DFT results

- NiMnO(SO4) [C2/m, monoclinic]: DFT-r2SCAN site magnetic moment (max.) 3.96 μB, volume magnetization μ0M 0.34 T, E(lowest non-FM order) − E(FM) -37.2 meV per magnetic atom
- TcMnB [P6222, hexagonal]: DFT-r2SCAN site magnetic moment (max.) 3.00 μB, volume magnetization μ0M 0.00 T, abs(P(EF)) 0.0 %, E(lowest non-FM order) − E(FM) -282 meV per magnetic atom
- FrPb2FeO6 [Pm]: r2SCAN+U site magnetic moment (max.) 4.00 μB, volume magnetization μ0M 0.00 T, E(lowest non-FM order) − E(FM) -4 meV per magnetic atom
- LiCr2O4 [P21/c, monoclinic]: DFT-r2SCAN site magnetic moment (max.) 2.04 μB, volume magnetization μ0M 0.00 T, abs(P(EF)) 0.0 %, E(lowest non-FM order) − E(FM) -6 meV per magnetic atom
- Mn4FeIr3N [P4/mmm, tetragonal]: DFT-r2SCAN site magnetic moment (max.) 3.06 μB, volume magnetization μ0M 0.31 T, abs(P(EF)) 8 %, E(lowest non-FM order) − E(FM) -280 meV per magnetic atom
- GdTa2Ge [Cmcm, orthorhombic]: DFT-r2SCAN site magnetic moment (max.) 7.27 μB, volume magnetization μ0M 1.09 T, abs(P(EF)) 0.0 %, E(lowest non-FM order) − E(FM) 1 meV per magnetic atom
- LiFeF5 [C2/c, monoclinic]: r2SCAN+U site magnetic moment (max.) 3.24 μB, volume magnetization μ0M 0.00 T, E(lowest non-FM order) − E(FM) -45 meV per magnetic atom
- CrAsO4 [Pnma, orthorhombic]: r2SCAN+U (remark: the magnetic order is undecided) site magnetic moment (max.) 2.41 μB, volume magnetization μ0M 0.52 T, E(lowest non-FM order) − E(FM) 0.0 meV per magnetic atom